* vacuum-separated Hf$_{0.5}$Zr$_{0.5}$O$_{2}$ (010) slab containing 6 cation planes and constructed from the non-centrosymmetric orthorhombic structure (space group Pca2_1), P ∥ c, alternating Hf/Zr planes, ε$_{biaxial}$ = -3%, clean: LDA on r2SCAN+rVV10 geometries (remark: not checked against measurements; it may have no barrier to the lower form; only metastable) E$_{surf}$ (mean of both faces, relative to the equally strained crystal) 2.24 J m-2, energy relative to the unstrained bulk monoclinic (P21/c) phase 657.4 meV per cation, size of the vacuum-level shift from one face to the other 0.02 eV
* a free-standing (010) film of 6 cation layers cut from polar orthorhombic (Pmn21) HfO2, indexed on a 3.4 × 5.1 × 3.8 Å cell, with 1 H2O taken up on each face per 26 Å² cell: r2SCAN on r2SCAN+rVV10 geometries (remark: the same calculation in r2SCAN+rVV10 missed its lab check) E$_{surf}$ (mean of both faces, relative to the crystal and free H2O at 0 K) 0.41 J m-2, ΔE$_{ads}$ per H$_{2}$O vs. the bare slab (exothermic if negative) -1.022 eV
* a free-standing (110) film of 4 cation layers cut from rutile (P42/mnm) GeO2, 2×1 cell, with 1 × (O added as a peroxide) on each face per 36 Å² cell: PBEsol on r2SCAN+rVV10 geometries (remark: not checked against measurements) E$_{surf}$ (mean of both faces, relative to the crystal and free O2 at 0 K) 1.49 J m-2, E$_{rel}$ (refs. bulk P42/mnm rutile and free O$_{2}$, 0 K) 416.3 meV per cation, adsorption energy per O atom as peroxide, relative to the bare film and O$_{2}$ (negative if favorable) 1.098 eV, size of the vacuum-level shift from one face to the other 0.00 eV
* free-standing (100) slab of antipolar orthorhombic (Pbca) ZrO$_{2}$ with 6 cation layers, indices based on a 10.1 × 5.3 × 5.1 Å unit cell, +1.5% in-plane biaxial strain, no adsorbates: r2SCAN+rVV10 (remark: not checked against measurements; it may have no barrier to the lower form; only metastable) E$_{surf}$ (mean of both faces, relative to the equally strained crystal) 2.02 J m-2, energy relative to the unstrained bulk monoclinic (P21/c) phase 619.6 meV per cation, excess energy over the most stable geometry identified for the same slab 35 meV per cation, size of the vacuum-level shift from one face to the other 0.00 eV